DFT results

Calculations on RuCaRbCl6 (No. 149) with r²SCAN+rVV10 yield a ΔHf of -1.78 eV/atom.
With r2SCAN, we obtain for BiYO2F2 (No. 115) a ΔHf of -2.99 eV/atom.
With r2SCAN, we obtain for CeLi4O4 (No. 63) a ΔHf of -2.51 eV/atom.
Calculations on ZnAl5 (Cmmm) with r2SCAN yield a ΔHf of 0.03 eV/atom.
Calculations on MgBaGeS4 (No. 43) with r²SCAN+rVV10 yield a ΔHf of -1.45 eV/atom.
Calculations on GaMg5La6 (No. 65) with r2SCAN yield a ΔHf of -0.21 eV/atom.
With r²SCAN+rVV10, we obtain for Pt5RhSe12 (C2/m) a ΔHf of -0.44 eV/atom.
Calculations on Cs3Na2CuAs2 (P63/mmc) with r²SCAN+rVV10 yield a ΔHf of -0.45 eV/atom.
Calculations on Zn2CaNa2S4 (No. 12) with r2SCAN yield a ΔHf of -1.36 eV/atom.
Calculations on ZnPt6Mo (No. 123) with r2SCAN yield a ΔHf of -0.36 eV/atom.
With r²SCAN+U, we obtain for Cd2Co3O8 (P-1) a ΔHf of -1.08 eV/atom.
With r2SCAN, we obtain for AlN (No. 136) a ΔHf of -1.60 eV/atom. Experimentally, AlN (hexagonal, P63mc) has a formation enthalpy of -318.6 kJ/mol, or -1.651 eV/atom.
Calculations on Pd2CeSi2 (No. 139) with r2SCAN yield a ΔHf of -0.94 eV/atom.
With r2SCAN, we obtain for PbGe(BO3)2 (R-3) a ΔHf of -2.11 eV/atom.
With r2SCAN, we obtain for TiCu8 (I4/mmm) a ΔHf of 0.03 eV/atom.
Calculations on K2Fe4Cm2O11 (No. 65) with r²SCAN+U yield a ΔHf of -2.17 eV/atom.
Calculations on SnInIr2Mg4 (No. 187) with r2SCAN yield a ΔHf of -0.40 eV/atom.
Calculations on Bi2Eu2Ca2O (No. 139) with r²SCAN+rVV10 yield a ΔHf of -1.68 eV/atom.
Calculations on MnZn3 (P63/mmc) with r2SCAN yield a ΔHf of -0.10 eV/atom.
With r²SCAN+rVV10, we obtain for Ag7RbBr12 (No. 204) a ΔHf of -0.53 eV/atom.
With r²SCAN+rVV10, we obtain for HoYSe2Br2 (Pmm2) a ΔHf of -2.17 eV/atom.
With r²SCAN+rVV10, we obtain for Hg2TlCsCl6 (No. 15) a ΔHf of -1.20 eV/atom.
Calculations on Ru2Y3 (No. 176) with r2SCAN yield a ΔHf of -0.25 eV/atom.
Calculations on Rh3NiNa3S8 (No. 166) with r2SCAN yield a ΔHf of -0.82 eV/atom.